First-principles data

| formula | system | functional | remark | result |
|---|---|---|---|---|
| bare (100) face of TiN | reaction [C2H5S2]* + MoCl5 → Cl* + [C2H5S2]MoCl4* at a full inhibitor layer of 1,2-ethanedithiol (bound by ethanedithiol → C2H5S2* + ½ H2; 3.4 per nm²), less one molecule per cell,, A = 1.78 nm² per cell | rev-vdW-DF2//r2SCAN+rVV10 | not checked against measurements; in the adsorbed product the ligand only bridges to the surface; other bonds change too; the reference layer relaxed to a lower form | ΔE, separated reactants → adsorbed products -3.33 eV |
| non-crystalline HfO2 with 6.7 surface OH groups per square nanometer | reaction O-[C3H9Si]* + GaCl3 → O-GaCl2* + [C3H9Si]Cl at a full inhibitor layer of (dimethylamino)trimethylsilane (bound by SiMe3(NMe2) + H* → SiC3H9* + C2H7N; 2.5 per nm²), surface cell area 1.19 nm², p = 10 Pa | transition-state theory on rev-vdW-DF2//r2SCAN+rVV10 | not checked against measurements; one patch of a glass that a learned potential made; with estimated vibrations | log10 of the net turnover frequency in s⁻¹ at 150 °C, neglecting competing reactions -8.8; log10 of the net turnover frequency in s⁻¹ at 250 °C, neglecting competing reactions -4.7; log10 of the net turnover frequency in s⁻¹ at 350 °C, neglecting competing reactions -3.7 |